According to PBE0, a substitutional sulfur impurity at the oxygen site neighboring a substitutional aluminum impurity at the silicon site in alpha-quartz silica (remark: Al_Si–S_O(+3) may not be converged) has a (+3/+2) level relative to the valence band maximum of 0.86 eV.